cubic NiAl (Pm3̄m), Hf substituting for Ni (Hf_Ni) / RPBE + defect scattering theory (remark: not checked against measurements) / residual resistivity in the dilute limit 17.3 μΩ cm per at.%
orthorhombic LuSi (Cmcm), native Lu interstitial (Luᵢ) / LAK + defect scattering theory (remark: not checked against measurements) / residual resistivity in the dilute limit (averaged over directions) 38.0 μΩ cm per at.%